r2SCAN+rVV10 gives Fm-3m Pt(111) on P6/mmm YCo5(0001) a work of interfacial separation of 5.35 J/m², a minimum distance across the interface d_min of 2.54 Å and a Φ(Pt) − Φ(YCo5) of 1.27 eV.